* tetragonal Be3ZnO4 (100) surface [I-42m], 4.0 Å thick film: HSE06 hybrid DFT (remark: doubtful: the cells may differ in a second way, such as a distortion that only some of them made, so their differences needn't come from the stated change) ionization potential 7.3 eV
* tetragonal ordered Sr0.8Ca0.2S (100) surface [I4/mmm], 4.2 Å thick film: HISS ionization potential 5.6 eV
* Bi2O2ClBr, sheet, under -2% of biaxial strain in its plane: MS2 ionization potential 7.2 eV
* KNa2P, (110) thin film, slab thickness of about 8 Å, surface indexed in the ordered cell: DFT-LDA ionization potential 2.7 eV
* orthorhombic BiSbSe3 [Pmn21], 2D sheet, thickness 1 layer: DFT-LDA (remark: doubtful) ionization potential 5.5 eV
* CdCl2-type CoCl2 [R-3m], 2D sheet, 2 ML: mTASK ionization potential 6.7 eV
* tetragonal AgIn2AsSe2 (100) surface [I-4m2], 4.3 Å thick film: HISS+SOC ionization potential 5.4 eV
* monoclinic Sr2GeNAs (010) surface [P21/m], 7.9 Å thick film: mBEEF ionization potential 3.1 eV